Simulation summary

r²SCAN run on CaPbLaOF5 (P3m1), (11-20) surface finished: surface energy = 0.5 J/m²
r²SCAN run on calcium molybdenum oxide Ca3MoO6 (R-3), (12-32) facet finished: surface energy = 1.0 J/m²
r²SCAN run on cesium lanthanum palladium silicide CsLaPd4Si4 (P4/mmm), (001) facet finished: surface energy = 0.3 J/m²
r²SCAN run on W2Cr3Ga intermetallic (P-3m1), (10-13) facet finished: surface energy = 3.0 J/m²
r2SCAN+rVV10 run on (110)-oriented SiTe2 surface (I-42d) finished: surface energy = 0.5 J/m²
r²SCAN run on SrTa2O6 (P4/m), (100) surface (remark: perhaps lowered by a distortion) finished: surface energy = 1.6 J/m²
r²SCAN run on Zn7Mo16TcO56 (P1), (010) surface (remark: may be polar) finished: surface energy = 0.2 J/m²
r²SCAN run on (100)-oriented KBa2CuB12Se2 surface (C222_1) finished: surface energy = 0.4 J/m²